Simulation summary

| Formula | System | Theory | Remark | Binding energy (positive if bound) relative to 2 separate atoms of interstitial H 7.3 Å into the bixbyite In2O3 (Fermi level at the CBM of bixbyite In2O3) [eV] |
|---|---|---|---|---|
| near-interfacial (V_O + 2 H) defect in the a-Al₂O₃/bixbyite In₂O₃(001) heterostructure | 7.3 Å away from interface 1, within the bixbyite In₂O₃ | r2SCAN meta-GGA | one site in one model; not checked against measurements | -0.29 |